First-principles data

Calculations on tetragonal KRbBr<sub>2</sub>F<sub>2</sub> (I4mm) with r²SCAN+D4 yield a highest zone-centre vibration of the computed cell of 298.7 cm⁻¹.